DFT results

## CaNiF4 (C2/c)
r2SCAN+U results
formation energy: -3.23 eV/atom

## La8CoIr2 (C2/m)
r²SCAN results
formation energy: -0.35 eV/atom

## triclinic Au5Ga2Al2 (P-1, #2)
r²SCAN results
formation energy: -0.23 eV/atom

## rhombohedral Ba2PdSn (R3m, #160)
r2SCAN+rVV10 results
formation energy: -0.65 eV/atom

## A-site-ordered BaYMn2O6 (C2/m, #12)
r2SCAN+U results
formation energy: -2.73 eV/atom

## tetragonal La2NiAuC (P4/mmm, #123)
r²SCAN results
formation energy: -0.51 eV/atom

## monoclinic Ni2Pd3 (C2/c, #15)
r²SCAN results
formation energy: 0.03 eV/atom

## ZnIn2TeS3 (P1)
r2SCAN+rVV10 results
formation energy: -0.70 eV/atom

## tetragonal GaSnS2 (I4/mcm, #140)
r²SCAN results
formation energy: -0.53 eV/atom

## monoclinic MnBrCl (C2/m, #12)
r2SCAN+U+rVV10 results
formation energy: -1.45 eV/atom

## La3UZr2N6 (C2/m)
r²SCAN results
formation energy: -1.73 eV/atom

## orthorhombic TiTaNi (Fddd, #70)
r²SCAN results
formation energy: -0.25 eV/atom